First-principles data

Within r²SCAN+rVV10, Na<sub>2</sub>PaPuTe<sub>4</sub> (sodium protactinium plutonium telluride) (P2/m, No. 10) is found to have a net magnetization of 0.88 μB per atom.